First-principles data

When an O atom (neighbours Ga at 1.88 Å (which has 4 O), Zn at 1.99 Å (4 O), Zn at 2.00 Å (4 O), In at 2.48 Å (5 O); 2.78 Å from the defect) at an O vacancy (charge +1; the missing O was bonded to 2 In and 2 Zn; nearest metals Zn at 1.8 Å, In at 2.0 Å, Zn at 2.1 Å, In at 2.4 Å and Ga at 3.4 Å) in amorphous InGaZnO₄ quenched at 270 K/ps is calculated with LAK on r2SCAN geometries (remark: a learned potential made the glass; it may ionize in a larger cell; this form is never the stable one in HSE06), the s contribution to the local spin moment in the PAW sphere is 0.009 electrons and the α minus β p-electron population in the atom's PAW sphere is 0.035 electrons.